vdW-DF-cx gives the (0001) surface of MoSnSi (P3212) (11.7 Å film) a work function of 4.14 eV.

Measurements on TiSi2 (Fddd) find a work function of 4 eV. PBEsol predicts that the (001) surface of C49 TiSi2 (Cmcm) (3.6 Å film) has a work function of 4.35 eV.

PBEsol predicts that a (111) surface slab of Sn (tin) (about 8 Å thick, with antimony in place of the outermost tin) has a work function of 4.55 eV.

PBE+D2 predicts that a sheet of TiS2 (P-3m1) (5 layers) has a work function of 5.84 eV.

PBEsol gives ScAgGe(10-10) (P-62m, no. 189) (9.8 Å thick layer) a work function of 4.39 eV.

PBE gives a (11-20) surface slab of NiTe (nickel(II) telluride) (about 8 Å thick, with sulfur in place of the outermost tellurium) a work function of 5.11 eV.

When NiSi (Pnma) is measured, the work function is 4.82 eV. PBEsol predicts that MnP-type nickel monosilicide(100) (Pnma, no. 62) (5.1 Å thick layer) has a work function of 4.92 eV.

PBE predicts that the (11-20) surface of Ti4C3N (R-3m) (6.1 Å film) has a work function of 3.49 eV.